Calculated properties

| crystal | space group | case | theory | remark | result |
|---|---|---|---|---|---|
| Na2ZnBr4 | Pnma, No. 62 | V_Zn[0] defect, under zinc-rich conditions | r²SCAN+rVV10 | - | E_f 4.3 eV |
| Cu8Ge3 | C2/m, No. 12 | F_i defect | DFT-r2SCAN | - | binding energy (BE) of one additional F atom 0.96 eV; relaxation volume of one F interstitial 17.4 Å^3; net spin moment change of the simulation cell after inserting one fluorine atom 0.00 Bohr magnetons |
| (101)-oriented Ca2Cu3O5 surface | Cmmm, No. 65 | - | r²SCAN+rVV10 | may be polar | surface energy per unit area 1.3 J/m2 |
| Pr7MoNi8Bi8 | F-43m, No. 216 | - | DFT-HSE06 | - | ρ 9.44 g/cm^3; energy relative to the most stable decomposition products 107 meV atom⁻¹ |
| Li3Cr2VO6 | C2/m | - | DFT-r2SCAN | - | magnetization M 0.0 Bohr magnetons per atom |
| CaBiS2F | P4/nmm | - | HSE06+D3 | - | volume per atom 21 Å³/atom |
| ScZr2N3 | P-3m1, No. 164 | - | r²SCAN+rVV10 | - | magnetization M 0.0 Bohr magnetons per atom |
| Pb8Ti7ReO24 | Pm-3m, No. 221 | - | DFT-HSE06 | - | maximum local moment m_max 1.33 Bohr magnetons; μ0M 0.00 T |